{"compound": "InAl2GaP3Sb", "space_group": "Pm", "method": "GGA-PBEsol", "shear modulus (Hill average) [GPa]": 36.51, "Young's modulus (Hill average) [GPa]": 93.18, "highest zone-centre vibration of the computed cell [cm⁻¹]": 427.8, "energy of mixing from InGa3P3Sb and InAl3P3Sb in the Pm structure [meV/atom]": 2.322, "Poisson's ratio (Hill average)": 0.276, "Vickers hardness (empirical estimate) [GPa]": 5.513}
{"compound": "Lu8O8H5F3", "space_group": "R3m", "method": "SevenNet-l3i5 (machine-learned potential)", "shear modulus (Hill average) [GPa]": 54.74, "Young's modulus (Hill average) [GPa]": 143.8, "highest zone-centre vibration of the computed cell [cm⁻¹]": 1285, "energy of mixing from LuOF and LuOH in the R-3m structure [meV/atom]": 27.23, "Poisson's ratio (Hill average)": 0.314, "longitudinal speed of sound in a polycrystal [km/s]": 4.715}
{"compound": "V₃Au₂", "space_group": "No. 139", "method": "PET-MAD-S 1.6 (machine-learned potential)", "shear modulus (Hill average) [GPa]": 54.21, "Young's modulus (Hill average) [GPa]": 145.9, "elastic constant C11 [GPa]": 221.9, "elastic constant C12 [GPa]": 123.8, "elastic constant C13 [GPa]": 133.9, "elastic constant C33 [GPa]": 193.2}
{"compound": "Fe₅Ni₄Ir₂Ga", "space_group": "No. 1", "method": "PET-OMat-S (machine-learned potential)", "shear modulus (Hill average) [GPa]": 71.50, "Young's modulus (Hill average) [GPa]": 188.8, "highest zone-centre vibration of the computed cell [cm⁻¹]": 270.6, "energy of mixing from Fe5Ni6Ga and Fe5Ir6Ga in the C2/m structure [meV/atom]": 0.796, "Poisson's ratio (Hill average)": 0.320, "longitudinal speed of sound in a polycrystal [km/s]": 4.955}
{"compound": "Ga₃AlBAs₅", "space_group": "No. 44", "method": "MACE-MPA-0+D3(BJ) (machine-learned potential)", "shear modulus (Hill average) [GPa]": 33.38, "Young's modulus (Hill average) [GPa]": 87.47, "Poisson's ratio (Hill average)": 0.310, "Vickers hardness (empirical estimate) [GPa]": 5.040, "longitudinal speed of sound in a polycrystal [km/s]": 4.959, "transverse speed of sound in a polycrystal [km/s]": 2.601}
{"compound": "La3ScAs4Te4", "space_group": "Pm", "method": "MACE-MPA-0 (machine-learned potential)", "shear modulus (Hill average) [GPa]": 30.46, "Young's modulus (Hill average) [GPa]": 77.34, "highest zone-centre vibration of the computed cell [cm⁻¹]": 191.3, "energy of mixing from ScAsTe and LaAsTe in the Pnma structure [meV/atom]": 22.21, "Poisson's ratio (Hill average)": 0.270, "longitudinal speed of sound in a polycrystal [km/s]": 3.881}
{"compound": "Hf₃RuPd₂", "space_group": "No. 123", "method": "PET-OMat-S (machine-learned potential)", "shear modulus (Hill average) [GPa]": 43.80, "Young's modulus (Hill average) [GPa]": 120.3, "elastic constant C11 [GPa]": 213.0, "elastic constant C12 [GPa]": 135.7, "elastic constant C13 [GPa]": 132.1, "elastic constant C33 [GPa]": 204.4}
{"compound": "RhCo₃Pt₂", "space_group": "No. 164", "method": "PET-OMat-S (machine-learned potential)", "shear modulus (Hill average) [GPa]": 101.6, "Young's modulus (Hill average) [GPa]": 255.1, "elastic constant C11 [GPa]": 352.4, "elastic constant C12 [GPa]": 111.6, "elastic constant C13 [GPa]": 77.53, "elastic constant C33 [GPa]": 331.9}
{"compound": "Y₂CS", "space_group": "No. 194", "method": "SevenNet-0 (machine-learned potential)", "shear modulus (Hill average) [GPa]": 56.69, "Young's modulus (Hill average) [GPa]": 143.9, "elastic constant C11 [GPa]": 173.4, "elastic constant C12 [GPa]": 69.46, "elastic constant C13 [GPa]": 63.47, "elastic constant C33 [GPa]": 196.8}
{"compound": "InAl3As2P2", "space_group": "Pmm2", "method": "r²SCAN", "shear modulus (Hill average) [GPa]": 43.74, "Young's modulus (Hill average) [GPa]": 110.6, "energy of mixing from InAl3As4 and InAl3P4 in the Pmm2 structure [meV/atom]": 7.984, "Poisson's ratio (Hill average)": 0.264, "Vickers hardness (empirical estimate) [GPa]": 6.605, "longitudinal speed of sound in a polycrystal [km/s]": 6.069}
{"compound": "CsRbNiBi2", "space_group": "Cmcm", "method": "PET-OMat-S+D3(BJ) (machine-learned potential)", "shear modulus (Hill average) [GPa]": 8.93, "Young's modulus (Hill average) [GPa]": 22.70, "highest zone-centre vibration of the computed cell [cm⁻¹]": 237.9, "energy of mixing from Cs2NiBi2 and Rb2NiBi2 in the Cmcm structure [meV/atom]": -8.469, "Poisson's ratio (Hill average)": 0.271, "longitudinal speed of sound in a polycrystal [km/s]": 2.096}
{"compound": "CaLa₂RhS₅O", "space_group": "No. 1", "method": "SevenNet-0 (machine-learned potential)", "shear modulus (Hill average) [GPa]": 19.92, "Young's modulus (Hill average) [GPa]": 53.72, "highest zone-centre vibration of the computed cell [cm⁻¹]": 402.0, "Poisson's ratio (Hill average)": 0.348, "longitudinal speed of sound in a polycrystal [km/s]": 4.294, "transverse speed of sound in a polycrystal [km/s]": 2.073}